optB88-vdW run on monoclinic AsAuSn (100) (#5), 6.7 Å film (remark: doubtful) finished: work function = 4.80 eV
GGA-PBEsol run on monoclinic Ti₄W (001) (#11), 13.8 Å film finished: work function = 3.45 eV